{"compound": "C12H10Cl2HgN2O4", "space_group": "P-1", "system": "at 1.5 GPa", "method": "HSE12", "calculated minimum direct band gap [eV]": 3.618}
{"compound": "ScZnAlSn", "space_group": "No. 47", "method": "HSE06", "calculated band gap [eV]": 0.00}